Simulation summary

Calculations on V_O near the SiO2/Al0.25Ga0.75N interface on the polar faces of Al0.25Ga0.75N (1.0 Å into a-SiO2 from interface 1, where SiO2 meets the metal-polar (0001) face of Al0.25Ga0.75N, neighbours: 1 Al, 1 Si) with HISS (remark: one site in one model; a metastable level in HSE06; the same calculation in HSE06 missed its lab check) yield a transition level above valence band of Al0.25Ga0.75N (+1/0) of 2.35 eV.
With HISS, we obtain for an Al vacancy near the interface of Si3N4 on the polar faces of Al0.25Ga0.75N (1.4 Å into the Al0.25Ga0.75N from interface 2, the N face, (000-1), of Al0.25Ga0.75N against Si3N4, at a site bonded to 4 N) (remark: one site in one model; a metastable level in HSE06; includes a wider rearrangement of the stack; the same calculation in HSE06 missed its lab check) a transition level above valence band of Al0.25Ga0.75N (+3/+2) of 1.64 eV and a transition level above valence band of Al0.25Ga0.75N (+2/+1) of 1.38 eV.